* amorphous HfO2 with 6.7 F per nm², surface Hf atom (bonded to 7 O, and to F of the adsorbate; 3.8 Å below the adsorbate-free surface's top heavy atom) beside intact adsorbed BF3, coverage 0.84 per nm²: r2SCAN ΔSCF on r2SCAN+rVV10 geometries (remark: its lab check passed, but had no case like this; one small patch, and a learned potential made the glass; the surface is metastable, as it has a lower form; its calibration, in a metal, may not carry over; less sure for a transition metal in a compound) core-level Hf 4f7/2 binding energy (from the vacuum level of the adsorbate-free surface, calibrated to one measured line) 22.58 eV